DFT results

Q: What does GGA-PBEsol give for Au_Cd (site 4 of 7) in Cd₇Se₂Te₅ (R3m) (1/21 substitution)?
A: The substitutional energy is 1.82 eV.

Q: What does r2SCAN+D3(BJ)-ATM give for Bi_Se in Ag₂InBSe₄ (I4̄) (1/16 substitution) (remark: doubtful: differences from other cells or methods may come from unequal k-meshes, smearings or other settings)?
A: The largest single-site spin moment (m_max) is 0.161 Bohr magnetons.

Q: What does HSE06 give for the (001) surface of TaRhP (Pnma) (10.7 Å film) (remark: doubtful: it includes the strain energy of another functional's geometry)?
A: The surface energy is 2.39 J m⁻².

Q: What does GGA-PBEsol give for a (001)-oriented surface of Pd₂AsTe (P2₁/c) (d_slab = 8.6 Å)?
A: The surface energy is 0.90 J m⁻².

Q: What does HSE06 give for Sb_Sn in Li₂HgSnTe₄ (I4̄2m) (1/4 substitution)?
A: The calculated widest DOS gap near the Fermi level E_F is 0.567 eV and the calculated energy of the lowest unoccupied state relative to the highest occupied state is 0.000 eV.

Task: estimate the r2SCAN0 result for ordered Al₁.₅Ga₂.₅C₃ (Pm) (remark: doubtful: it includes the strain energy of another functional's geometry).
Answer: mixing energy relative to Al₄C₃ and Ga₄C₃ in the R3̄m structure 8.797 meV/atom

Task: estimate the HSE06 result for As_Te (site 4 of 4) in a sheet of ordered Zr₀.₅Ti₀.₅SeTe (1/12 substitution).
Answer: density of states N(E) averaged over approximately E_F ± 0.4 eV 0.106 states/eV per atom

Q: What does PET-OMat-S (machine-learned potential) give for MnFeNi5Ga (Amm2)?
A: The volume is 11.5 Å³ per atom.

Q: What does mBEEF give for In_Ag (site 3 of 3) in CaAg₆Al₆ (C2/m) (1/12 substitution) (remark: doubtful: it includes the strain energy of another functional's geometry)?
A: The substitutional energy is 0.83 eV.

Task: estimate the HSE06 result for a neutral As-on-Bi antisite in Sc4AsSb2Bi (P2/m) (32-atom cell, from the pure elements) (remark: doubtful: it includes the strain energy of another functional's geometry).
Answer: defect formation enthalpy ΔH_f -1.45 eV

Task: estimate the rVV10 result for Ir_Ti in 1T-titanium(IV) telluride (P3̄m1) (1/9 substitution).
Answer: substitutional energy 1.70 eV

Q: What does HSE12s give for the (100) surface of Mg3S2Se (Immm) (7.4 Å film)?
A: The calculated energy gap is 2.59 eV.